First-principles data

Q: What does HSE06 hybrid DFT give for Fe₂VO₄F (space group I4₁/amd)?
A: The HSE06-calculated average altermagnetic (AM) splitting of opposite-spin bands is 0.139 eV.

Task: estimate the HSE06 hybrid DFT result for K₃TiMn₂As₃S (space group Cm).
Answer: HSE06-calculated average altermagnetic (AM) splitting of opposite-spin bands 0.359 eV

Task: estimate the a test of r2SCAN+U's magnetic order (no splitting calculated) result for the titanium oxide Ti₄O₅ (space group I4/m) (remark: not an altermagnet).
Answer: HSE06-calculated average altermagnetic (AM) splitting of opposite-spin bands 0.000 eV

Task: estimate the HSE06 hybrid DFT result for the iron scandium oxide FeScO₃ (space group Pnma).
Answer: HSE06-calculated average altermagnetic (AM) splitting of opposite-spin bands 0.030 eV